{"formula": "tetragonal Ni9Mn2Nb", "sg": "P4/mmm", "xc": "PBEsol", "average current spin polarisation with electron–phonon scattering alone [%]": 34, "highest spin polarisation of the phonon-limited conductivity along any direction [%]": 35, "magnitude of the mean phonon-limited current spin polarization [%]": 34, "phonon contribution to the resistivity at T = 300 K along the best-conducting axis [μΩ-cm]": 17.35}
{"formula": "ThMn2Co3", "sg": "P6/mmm", "xc": "PBEsol", "average current spin polarisation with electron–phonon scattering alone [%]": 20, "highest spin polarisation of the phonon-limited conductivity along any direction [%]": 31, "magnitude of the mean phonon-limited current spin polarization [%]": 20, "phonon contribution to the resistivity at T = 300 K along the best-conducting axis [μΩ-cm]": 23.47}
{"formula": "Ra4Ir2O9", "sg": "P-3m1", "xc": "PBEsol", "average current spin polarisation with electron–phonon scattering alone [%]": -32, "highest spin polarisation of the phonon-limited conductivity along any direction [%]": 71, "magnitude of the mean phonon-limited current spin polarization [%]": 32, "phonon contribution to the resistivity at T = 300 K along the best-conducting axis [μΩ-cm]": 75.48}
{"formula": "cubic Co4MnTa", "sg": "F-43m", "xc": "PBEsol", "average current spin polarisation with electron–phonon scattering alone [%]": 65, "highest spin polarisation of the phonon-limited conductivity along any direction [%]": 65, "magnitude of the mean phonon-limited current spin polarization [%]": 65, "phonon contribution to the resistivity at T = 300 K along the best-conducting axis [μΩ-cm]": 32.44}
{"formula": "Fe13Si3", "sg": "Pm-3m", "xc": "PBEsol", "average current spin polarisation with electron–phonon scattering alone [%]": 21, "highest spin polarisation of the phonon-limited conductivity along any direction [%]": 21, "magnitude of the mean phonon-limited current spin polarization [%]": 21, "phonon contribution to the resistivity at T = 300 K along the best-conducting axis [μΩ-cm]": 30.82}
{"formula": "Heusler MnRh2Ge", "sg": "Fm-3m", "xc": "PBEsol", "average current spin polarisation with electron–phonon scattering alone [%]": 47, "highest spin polarisation of the phonon-limited conductivity along any direction [%]": 47, "magnitude of the mean phonon-limited current spin polarization [%]": 47, "phonon contribution to the resistivity at T = 300 K along the best-conducting axis [μΩ-cm]": 23.58}
{"formula": "hexagonal ZnGdSi", "sg": "P-6m2", "xc": "PBEsol", "average current spin polarisation with electron–phonon scattering alone [%]": 48, "highest spin polarisation of the phonon-limited conductivity along any direction [%]": 63, "magnitude of the mean phonon-limited current spin polarization [%]": 48, "phonon contribution to the resistivity at T = 300 K along the best-conducting axis [μΩ-cm]": 26.65}
{"formula": "tetragonal Au2Mn", "sg": "I4/mmm", "xc": "PBEsol", "average current spin polarisation with electron–phonon scattering alone [%]": 69, "highest spin polarisation of the phonon-limited conductivity along any direction [%]": 91, "magnitude of the mean phonon-limited current spin polarization [%]": 69, "phonon contribution to the resistivity at T = 300 K along the best-conducting axis [μΩ-cm]": 3.86}